Calculated properties

At the rMS-RPBEl level, RuCu5(100) surface (space group C2/m) (15.4 Å thick layer) shows a theoretical electronic band gap of 0.0 eV.
According to r2SCAN+rVV10, neutral B at an interstitial site in Mg4Zn3 (space group R-3) (zinc-rich, 28 atoms/cell) (remark: doubtful) has an E_f of 1.7 eV.
At the DFT-PBEsol level, Ga5NP3As(11-20) surface (space group R3m) (3.8 Å thick layer) shows a CBM depth below vacuum of 3.6 eV.
According to DFT-r2SCAN, an isolated sheet of Cu2MoSe4 (space group I-42m) (4 layers thick) has an IP of 5.5 eV.
According to DFT-PBEsol, O substituting for N (site 2 of 2) in MgCN2 (space group Pnma) (1 in 16) has a total spin moment ms of the cell of 1 Bohr magnetons and a largest on-site spin moment of 0.194 Bohr magnetons.
At the DFT (LDA) level, AgInSTe(010) surface (space group Cc) (13.0 Å thick layer) shows a CBM depth below vacuum of 4.7 eV.
According to rVV10, Mo3S3Se2Te (space group P1) (remark: doubtful: it relaxed to a cell whose proportions differ from the given one's by over 8%) has a theoretical maximum gap around the Fermi energy of 0.747 eV and a theoretical HOMO-LUMO energy gap ΔEHL of 0.747 eV.
According to DFT-HSE06, Zr6PdIn(100) surface (space group I4/mmm) (11.0 Å thick layer) has a work function Φ of 3.7 eV.